crystal & space group & functional & isotropic aggregate V$_{S}$ [km s⁻¹] & Debye temperature (elastic) [K] \\
\hline
monoclinic barium bismuth selenide BaBiSe$_{3}$ & C2/m & PBEsol & 1.464 & 151.9 \\